1. ordered Mg0.75Cd0.25S0.25Te0.75 [R3m]: AM05 (remark: doubtful: it includes the strain energy of another functional's geometry) formation energy from the elements -0.79 eV/atom
2. IrZn2 [Fm-3m]: revTPSS average volume per atom 16.0 Å³/atom